Simulation summary

compound; symmetry; method; remark; result
LaCaSi4; I-4m2, No. 119; DFT-LDA; -; atomic volume 20.3 A^3/atom
Pb2CdSnS4; Pmm2; SCAN+rVV10; doubtful: it includes the strain energy of another functional's geometry; formation energy -0.58 eV/atom
Ag2GeTe2O; Cmc21, No. 36; r2SCAN meta-GGA; doubtful: the gap is so narrow that the bands may be inverted; electron band mass 0.35 m₀
NiPdAgIn; Pmmm, No. 47; WC; doubtful; mean Fermi velocity ⟨v_F⟩ 4.791 10⁵ m/s